Computed values

r²SCAN ΔSCF on r²SCAN+rVV10 geometries predicts that an N atom (in C6H18N3Ti; bonded to 2 C and Ti; accepting an H bond from N; one of 2 alike) of the adsorbed product of the step N-Ti(NEtMe)3* + NH3 → N-Ti(NH2)(NEtMe)2* + HNEtMe (earlier: Ti(NEtMe)4 binds at N-H and loses NEtMe as HNEtMe) on NH/TiN(111) (1 ML, bulk-continuation N sites) (adsorption density 1.08 nm⁻²) (remark: its lab check passed, but had no case like this; an idealized termination; the product may have lower forms; the hole is probably overscreened in this small cell) has a core-level N 1s binding energy (from the Fermi level, calibrated to one measured line) of 397.91 eV, a core-level N 1s binding-energy shift (relative to the substrate's own line) of 0.70 eV and a final-state (screening) part of the N 1s shift (relative to the substrate's own line) of 1.26 eV.

HSE06 ΔSCF on r²SCAN+rVV10 geometries gives a surface N atom (bonded to 2 Si, and to C of the adsorbate; 0.3 Å below the adsorbate-free surface's top heavy atom; one of 2 alike) beside intact adsorbed CoCp(CO)2 on clean β-Si3N4(0001) surface (adsorption density 0.67 nm⁻²) (remark: its lab check passed, but had no case like this; the surface is metastable, as it has a lower form) a core-level N 1s binding energy (from the vacuum level of the adsorbate-free surface, calibrated to one measured line) of 404.02 eV and a core-level N 1s binding-energy shift (relative to the substrate's own line) of 1.36 eV.